Computed values

SrSb2 (strontium antimonide) (space group P21/m), zirconium-for-strontium substitution, 1 in every 8 substituted by r²SCAN (remark: doubtful: it includes the strain energy of another functional's geometry) → substitution energy 1.82 eV
LaGa2Al2 (space group I4/mmm), Lu substituting for La, 1 in 9 by r2SCAN+SOC → substitution energy 1.27 eV